Simulation summary

Q: What does HSE06-D3(BJ)//r2SCAN+rVV10 give for the etch step (*C)2(*CH)CH + F2(g) → (*C)2CHF + *CHF (F2 breaking the C-C dimer bond) on diamond(100)-(2×1) with H on both atoms of every dimer, one each (1.01 nm² cell) (remark: not checked against measurements)?
A: The reaction energy (from the separated reactants to the product) is -2.24 eV and the reaction energy (from the separated reactants to the product, at the best site found) is -2.74 eV.

Q: What does HSE06-D3(BJ)//r2SCAN+rVV10 give for the reaction Hf(acnac)2* + 2 F* → Hf vacancy + HfF2(acnac)2(g) (acnac = 4-iminopent-2-en-2-olate) at a top Hf atom (originally bonded to 6 F; already out on the surface, 6.3 Å from its lattice site) on fluorinated monoclinic HfO2(-111) surface at a F coverage of 18.3 nm⁻² (in a rebuilt form of the surface, 1.31 nm² cell) (remark: not checked against measurements; the surface has many rebuilt forms, and lower ones may exist; the surface is metastable, as it has a lower form)?
A: The desorption energy of the etch product is 3.97 eV.

Task: estimate the rev-vdW-DF2 result for Fe_4 cluster on the clean MgO(100) surface (unreacted with the surface) (remark: the same calculation in r2SCAN+rVV10 missed its lab check; a larger cell may hold a lower, longer shape).
Answer: energy of the heaped or upright form less the flat-lying form -0.52 eV

Task: estimate the r2SCAN on r2SCAN+rVV10 geometries result for an O atom (bonded to O and 2 Zn of the surface) of adsorbed atomic O on hydroxyl-covered wurtzite-type ZnO(0001) bearing 5.6 bridge-bonded OH groups per square nanometer (coverage 0.92 per nm²) (remark: the slab has an unscreened polarization field; a bond of the surface opens; less sure, as electrons probably drifted into a level that the hole pulls down).
Answer: Bader charge of O (with the core hole, counting its charge) -0.36 e and adsorbate's gain of Bader electrons with the core hole (which overstates the charge transfer) 0.71

Task: estimate the r2SCAN ΔSCF on HSE06 geometries result for an O atom (bonded to 1 H at 1.00 Å and 2 Ge at 1.81 to 2.06 Å; bonded to the added H; 1.9 Å into the amorphous GeO2 from the interface) at interstitial H (charge -1; 1.0 Å into the amorphous GeO2 from the interface) in a stack of GeO2/Ge(001) stack (remark: atoms' shifts narrowly missed their lab check; one small model of the interface; includes a wider rearrangement of the stack; atoms move off their sites; the H stays a proton, with its electrons on the stack's own atoms).
Answer: core-level O 1s binding-energy shift (relative to the same atom without the defect) 0.61 eV

Q: What does HSE06 ΔSCF on r2SCAN+rVV10 geometries give for a surface O atom (bonded to 2 Ga, and to Al of the adsorbate; level with the adsorbate-free surface's top heavy atom) beside reacted AlCl3 (split into AlCl2 (on Ga and O) and Cl (on Ga)) on bare (010) β-Ga2O3 (coverage 0.73 per nm²) (remark: its lab check passed, but had no case like this; the surface is metastable, as it has a lower form; other products may be lower)?
A: The core-level O 1s binding energy (from the vacuum level of the adsorbate-free surface, calibrated to one measured line) is 537.11 eV and the core-level O 1s binding-energy shift (relative to the substrate's own line) is 0.81 eV.

Task: estimate the HSE06-D3//r2SCAN+rVV10 result for O3 on unpassivated Ge(111) (2×2) with adatoms and rest atoms (coverage 0.60 per nm², intact) (remark: the same calculation in r2SCAN+rVV10 missed its lab check; at best metastable, as a reacted form is lower in r2SCAN+rVV10; a bond of the surface opens).
Answer: adsorption energy (negative if bound) -2.86 eV

Task: estimate the DD-PBE0 on HSE06 geometries result for a substitutional Sn dopant neighboring an interstitial Ni atom in diamond cubic silicon in Fd-3m (charge +1, spin 1/2, about Cs symmetry, nucleus: Si with 4 Si at 2.36 Å, 5.9 Å from the atom with the most spin, mean of 2 alike) (remark: sensitive to the k-mesh; the isotropic part lacks core polarization).
Answer: isotropic ²⁹Si hyperfine coupling a -3.76 MHz and axial ²⁹Si hyperfine coupling b (A∥ = a + 2b) -2.50 MHz

Q: What does transition-state theory on r2SCAN+rVV10 give for the reaction O-Mn(EtCp)* + N2H4 → O-Mn(NHNH2)* + EtCpH (co-reactant's ligand exchange; following O-H* + Mn(EtCp)2 → O-Mn(EtCp)* + EtCpH; the grafted Mn is bonded to one O and one OH of the surface) on hydroxylated α-cristobalite SiO2(101) with 4.9 single silanols per nm² (1.63 nm² cell) (remark: this method missed its lab check on barriers; the products lie above the transition state)?
A: The log10 of the rate of crossing the barrier in s⁻¹ (from the gas at 1 Torr, per free site, 200 °C) is 1.0, the log10 of the rate of crossing the barrier in s⁻¹ (from the gas at 1 Torr, per free site, 300 °C) is 0.9, the log10 of the rate of crossing the barrier in s⁻¹ (from the gas at 1 Torr, per free site, 400 °C) is 0.9, the log10 of the rate constant of crossing the barrier in s⁻¹ (from the adsorbed state, 100 °C) is 0.6, the log10 of the rate constant of crossing the barrier in s⁻¹ (from the adsorbed state, 200 °C) is 3.1 and the log10 of the rate constant of crossing the barrier in s⁻¹ (from the adsorbed state, 300 °C) is 4.7.

Task: estimate the DFT (r2SCAN) result for interstitial O near the interface of amorphous Al2O3 on amorphous InGaZnO4 (0.5 Å into the amorphous InGaZnO4 from interface 2, bonded to 1 O + 1 Zn at charge +2, bonded to 1 Al + 2 In + 1 Zn at charge -2) (remark: one site in one model; a metastable level in HSE06; the glass itself may hold the carrier; the same calculation in HSE06 missed its lab check).
Answer: transition level above valence band of amorphous InGaZnO4 (+1/0) 0.68 eV

Task: estimate the RPBE result for a single O adatom on Ni(100).
Answer: distance to the nearest Ni atom (at its lowest site) 1.97 Å, height above the clean surface's outermost atom (at its lowest site) 0.92 Å, Bader charge (at its lowest site) -0.96 e and magnitude of its Hirshfeld spin moment (at its lowest site) 0.13 μB

Q: What does r2SCAN + transition-state theory with a kT/h prefactor give for a near-interface V_O at Si(001)/SiO2, interface model 3 (0.9 Å into the Si from interface 1, total charge 0, reaction: Si-Si + H2 → Si-H + H-Si) (remark: one path at one site in one model; not checked against measurements)?
A: The log10 of the zero-point-corrected forward rate per second (at 125 °C) is -5.6, the log10 of the zero-point-corrected forward rate per second (at 400 °C) is 2.2, the log10 of the zero-point-corrected reverse rate per second (at 125 °C) is -11.8 and the log10 of the zero-point-corrected reverse rate per second (at 400 °C) is -1.4.